First-principles data

hybrid DFT (HSE06) predicts that Mg2ZnHgSSe3 (Pm) (at p = 2 GPa) has a volume of 24 Å³/atom.